ordered In0.2Ga0.2Al0.6As(010) (Cm), 8.1 Å thick layer; HSE; theoretical band gap 1.78 eV
CrMn3Ni2 (Amm2); r²SCAN (remark: doubtful: it includes the strain energy of another functional's geometry); energy of mixing from CrNi5 and CrMn5 in the Amm2 structure 3.454 meV/atom
AgCaCuSi2(100) (I-4m2), 6.2 Å thick layer; SCAN+rVV10 (remark: doubtful); work function 4.12 eV
HfZr4Ag (P4/mmm), (110) surface, 8.8 Å film; HISS; density of states within about 0.2 eV of the Fermi level 1.268 states/eV per atom
CoNi5Pd(11-20) (R3m), 3.8 Å thick layer; vdW-DF-C09 (remark: doubtful: it includes the strain energy of another functional's geometry); surface energy 2.87 J/m²
GaNV3 (Cmcm), neutral N vacancy (Vac_{N}), 30-atom supercell; r²SCAN; mean outward shift of the defect site's first shell of neighbours -0.044 Å; largest shift of a host atom 0.270 Å
AgGe2Hf (P4/nmm), Al replacing Ge (Al_{Ge}) (next to 4 Ge and 4 Hf), 1/16 substitution; GGA-PBEsol; substitution energy 0.12 eV
NiPW (P-62m); r²SCAN; lattice constant a 5.790 Å; lattice constant c 3.769 Å; density 12.45 g/cm³; mean distance to the nearest neighbour 2.288 Å; mean distance from W to its 15 nearest neighbours 2.761 Å
As6Ga3In4Sb (R3m), neutral In vacancy (V_{In}) (site 4 of 4), 42-atom supercell, referenced to the pure elements; HSE (remark: doubtful: it includes the strain energy of another functional's geometry); formation energy 3.90 eV
MoPtPd, (110) film, about 11 Å thick (on the ordered crystal's own axes), with Ag for the outermost Pd; HSE; theoretical band gap 0.00 eV
Ga2La2Zn (C2/m), neutral interstitial H (H_{i}), 30-atom supercell, referenced to the pure elements; LDA (remark: doubtful: it includes the strain energy of another functional's geometry); formation energy -1.14 eV
FeIr4Co3 (I4/mmm), neutral Fe-on-Ir antisite, 32-atom cell, from the pure elements; HSE (remark: doubtful: it includes the strain energy of another functional's geometry); formation energy -1.01 eV